Simulation summary

Calculations on threefold-coordinated oxygen vacancy adjacent to Al in polar HfO2 at Δμ(O) = −3 eV with VASP (PBEsol, Makov-Payne) yield a relaxation energy of the first electron of 1.03 eV, a correlation energy U of 0.172 eV and a binding energy of 1.19 eV.